harmonic transition-state theory on rev-vdW-DF2 gives the dissociation of SiH$_{2}$Cl$_{2}$* into SiH$_{2}$Cl* and Cl* on the Si-terminated (112) surface of tetragonal WSi$_{2}$ precovered with 14.5 Si/nm² (cell cross-section 1.24 nm^2) (remark: this method missed its lab check on clean surfaces' barriers; the surface itself rearranges; the layer rearranges into a lower form than its reference; an adsorbed state may be short-lived; the search may have missed a lower arrangement of the layer) a log10 of the forward rate constant in s⁻¹ (200 °C) of 6.0, a log10 of the forward rate constant in s⁻¹ (300 °C) of 7.0 and a log10 of the forward rate constant in s⁻¹ (400 °C) of 7.8.